DFT results

When Gd$_{6}$Co$_{2}$Sn (Immm) is calculated with GGA-PBE, the site magnetic moment (max.) is 7.02 μB, the μ$_{0M}$ is 2.15 T and the abs((N_↑ − N_↓)/(N_↑ + N_↓)) at E$_{F}$ is 16 %. When Ca$_{2}$Hg$_{2}$FeO$_{5}$ (R-3m) is calculated with r2SCAN+U, the site magnetic moment (max.) is 3.70 μB, the μ$_{0M}$ is 0.00 T and the min(E$_{non}$-FM) − E$_{FM}$ is -102 meV per magnetic atom.